Crystal; Space group; System; Method; Remark; Result
Al4SiO8; C2/m; neutral native Al interstitial, 26-atom supercell; DFT-PBEsol; -; largest displacement of a host atom 1.664 Å
ordered W0.5Mo0.5Se2; -; isolated sheet; DFT-PBE; -; ionization energy 5.21 eV
TiSn3S7Se; Cm; isolated sheet, 1L nanosheet; PET-OMat-S+D3(BJ) (machine-learned potential); -; cleavage energy E_cl 0.35 J/m²
ordered AlP0.5As0.25Sb0.25; Pmm2; -; DFT-PBE; -; B_0 68 GPa
Ta2NbGe3Si3; C2; -; DFT-PBEsol; -; computed band-gap energy 0.00 eV
Cu4Zn2ZrGeS8; Amm2; -; DFT-PBE; doubtful: it includes the strain energy of another functional's geometry; ΔH_mix relative to Cu2ZnZrS4 (I-42m) and Cu2ZnGeS4 (I-42m) 4.737 meV/atom
TiCo6Ge6; P6/mmm; -; PET-OMat-S (machine-learned potential); -; average volume per atom 13.0 Å^3/atom
ordered Ge0.4375Si0.5625; P3m1; P substitutional on Si (site 4 of 9), 1 of 27 replaced; DFT-PBEsol; doubtful: it includes the strain energy of another functional's geometry; substitutional energy 0.37 eV